Calculated properties

1. thermal ALD of Ir on Ir(111) from IrCl3, then SiH(CH3)3, doses: 10 Pa for 2 s then 100 Pa for 10 s, with 5 s purges: a mean-field microkinetic model on RPBE//rev-vdW-DF2 (worse than guessing on published processes) (remark: this model missed its lab check; no growth of Ir, with solid C favoured; that may be false, as this functional puts deposition too far uphill) net Ir deposition per ALD cycle at 400 °C 0.00 atoms/nm²